## cubic yttrium(III) oxide, As_O
HSE06 results
remark: a further charge may be stable; not checked against measurements
most positive stable charge state: 5 e
lowest stable charge state: -1 e

## diamond-cubic germanium (Fd3̄m), Hᵢ
DD-RSH-CAM results
remark: this method missed its lab check
most positive stable charge state: 1 e
lowest stable charge state: -1 e

## GeAsSe (Pnna), Bᵢ
DD-RSH-CAM results
remark: a charge may not be stable; a lower state may be missing; this method missed its lab check
most positive stable charge state: 3 e

## Bi on Se's site in free-standing monolayer 1T-PtSe2
dielectric-dependent range-separated hybrid r2SCAN results
maximum stable charge state: 1 e
most negative stable charge state: -1 e

## an adatom of Fe on free-standing monolayer 2H-WSe2
dielectric-dependent range-separated hybrid r2SCAN results
remark: a charge is only barely stable
maximum stable charge state: 1 e
most negative stable charge state: -1 e

## hawleyite (cadmium(II) sulfide), Wᵢ
DD-RSH-CAM results
remark: a lower state may be missing; a further charge may be stable; this method missed its lab check
most positive stable charge state: 4 e
lowest stable charge state: 0.00 e

## YAG (yttrium aluminum garnet), Mo_Y
HSE06 results
most positive stable charge state: 3 e
lowest stable charge state: -1 e

## anatase TiO2 (I41/amd), H on O's site
r2SCAN with HSE06 band edges results
remark: a further charge may be stable; this method missed its lab check
most positive stable charge state: 1 e
lowest stable charge state: 0.00 e

## HZO (P2₁), Gd_Zr, atomically ordered alloy
DD-RSH-CAM results
remark: this method missed its lab check
most positive stable charge state: 1 e
lowest stable charge state: -1 e

## alpha-gallia, Hᵢ
HSE06 results
most positive stable charge state: 1 e
lowest stable charge state: 0.00 e

## zinc-blende indium(III) arsenide (F4̄3m), Bᵢ
HSE06 results
remark: a charge may not be stable; a lower state may be missing; this method missed its lab check
most positive stable charge state: 3 e

## β-silicon nitride (P6₃/m), Pt_Si
HSE06 results
most positive stable charge state: 1 e
lowest stable charge state: -4 e

## GeSi₃ (P4̄m2), Bi_Si, at the 2g position of the ordered alloy, a site surrounded by 2 Si and 2 Ge atoms at 2.38 Å on average
DD-RSH-CAM results
remark: a further charge may be stable; this method missed its lab check
most positive stable charge state: 1 e
lowest stable charge state: 0.00 e

## zinc-blende GeSi (F4̄3m), Bi_Ge
DD-RSH-CAM results
remark: this method missed its lab check
most positive stable charge state: 1 e
lowest stable charge state: 0.00 e

## Si2CN4 (Aea2), O on N's site, on the 8b site with 1 C neighbours at a mean 1.21 Å
HSE06 results
remark: a further charge may be stable; this method missed its lab check
most positive stable charge state: 1 e
lowest stable charge state: -1 e

## rhombohedral Sb2Te3 (R-3m), interstitial Cr
DD-RSH-CAM results
remark: a lower state may be missing; a charge may not be stable; a further charge may be stable; this method missed its lab check
most positive stable charge state: 2 e

## zinc-blende InP (F-43m), interstitial Cu
HSE06 results
remark: a lower state may be missing; this method missed its lab check
most positive stable charge state: 1 e
lowest stable charge state: 0.00 e

## 3C-gallium(III) phosphide, Clᵢ
r2SCAN with HSE06 band edges results
remark: a lower state may be missing
most positive stable charge state: 1 e
lowest stable charge state: -1 e

## zinc-blende boron phosphide (F4̄3m), Sn_B
HSE06 results
remark: a further charge may be stable; this method missed its lab check
most positive stable charge state: 1 e
lowest stable charge state: 0.00 e

## Al7BN8 (Cm), interstitial Mg, an ordered alloy
DD-RSH-CAM results
remark: a lower state may be missing; the carriers may be the host's own; a further charge may be stable; this method missed its lab check
most positive stable charge state: 2 e

## AlSb (F-43m), B on Sb's site
DD-RSH-CAM results
remark: a further charge may be stable
most positive stable charge state: 0.00 e
lowest stable charge state: -2 e

## 3C-silicon carbide (F4̄3m), Pd_C
DD-RSH-CAM results
most positive stable charge state: 2 e
lowest stable charge state: 0.00 e

## CuAu-ordered GaAlAs₂, Te_As, atomically ordered alloy
HSE06 results
remark: this method missed its lab check
most positive stable charge state: 1 e
lowest stable charge state: 0.00 e

## carbon (Fd3̄m), N_C
HSE06 results
remark: this method missed its lab check
most positive stable charge state: 1 e
lowest stable charge state: -1 e

## ScAl₇N₈ (Cm), Re_Sc, atomically ordered alloy
HSE06 results
remark: the carriers may be the host's own; a charge may not be stable
most positive stable charge state: 4 e

## tetragonal BaTiO3 (P4mm), Al on Ti's site
r2SCAN with HSE06 band edges results
remark: the perfect host is probably unstable at 0 K; this method missed its lab check
most positive stable charge state: 1 e
lowest stable charge state: -1 e

## wurtzite indium(III) nitride, Ce_In
DD-RSH-CAM results
remark: a further charge may be stable; this method missed its lab check
most positive stable charge state: 1 e
lowest stable charge state: 0.00 e

## In₄AsP₃ (P4̄3m), Se_P, atomically ordered alloy
HSE06 results
remark: this method missed its lab check
most positive stable charge state: 1 e
lowest stable charge state: 0.00 e

## bixbyite indium sesquioxide, Ni_In, site 8a, first coordination shell 6 × O, average site–O distance 2.18 Å
r2SCAN with HSE06 band edges results
remark: this method missed its lab check
most positive stable charge state: 1 e
lowest stable charge state: -1 e

## cubic dysprosium(III) oxide, Nᵢ
r2SCAN with HSE06 band edges results
remark: a lower state may be missing; a further charge may be stable
most positive stable charge state: 3 e

## cubic BAs (F-43m), interstitial W
HSE06 results
remark: a lower state may be missing; a charge may not be stable; this method missed its lab check
most positive stable charge state: 2 e

## ceria (CeO2) (Fm-3m), interstitial Zn
r2SCAN with HSE06 band edges results
remark: a lower state may be missing; a further charge may be stable
most positive stable charge state: 2 e
lowest stable charge state: 0.00 e